DFT results

| compound | symmetry | functional | remark | hole effective mass mh* harmonically averaged over directions [m0] |
|---|---|---|---|---|
| Be2NiPdO6 | R3 | r2SCAN meta-GGA | doubtful | 2.785 |